Computed values

We ran r2SCAN meta-GGA on RbGeH2 in C2 and found that its cell volume per atom is 24.8 Å³ per atom.
When Hf2Mn3Fe in R-3m, no. 166 is calculated with GGA-PBEsol, the electronic density of states near the Fermi level (within about 0.2 eV) is 0.942 states/eV per atom, the spin polarization ratio near the Fermi energy is 9.51 %, the Voigt–Reuss–Hill shear modulus is 75.66 GPa, the VRH Young's modulus is 202.4 GPa, the c11 is 293.6 GPa and the c12 is 166.0 GPa.
We ran DD-RSH-CAM on Al4AsSb3 in I-42m, no. 121 and found that its calculated band-gap energy is 1.66 eV.
We ran RPA@r2SCAN on Sc2O2S (scandium oxysulfide) in P-3m1, no. 164 and found that its formation energy per atom is -3.36 eV/atom. When Sc2O2S (hexagonal, P63/mmc) is measured, the formation enthalpy is -1828 kJ/mol, or -3.789 eV/atom (298 K).
We ran PET-OMat-S (machine-learned potential) on Cd2HgMnS4 in R3m, no. 160 (remark: not the ground state) and found that its c44 is 14.75 GPa, its Poisson's ratio (Voigt–Reuss–Hill average) is 0.355, its longitudinal sound velocity vl (polycrystalline) is 3.913 km/s, its polycrystalline transverse sound velocity is 1.856 km/s and its θD from the mean sound velocity is 211.8 K.
We ran GGA-PBEsol on Ga2SbB2P5 in Cm, no. 8 and found that its lowest Γ-point phonon frequency excluding acoustic modes (imaginary reported as negative) is 57.25 cm^-1.
We ran GGA-PBEsol on K2ThCu2S4 in C2/m, no. 12 and found that its lowest Γ-point phonon frequency excluding acoustic modes (imaginary reported as negative) is 72.58 cm^-1.
We ran PET-OMat-S (machine-learned potential) on InAl3P2Sb2 in P-4m2, no. 115 (on the lattice of InGa3P2Sb2) and found that its lowest Γ-point phonon frequency excluding acoustic modes (imaginary reported as negative) is 57.03 cm^-1.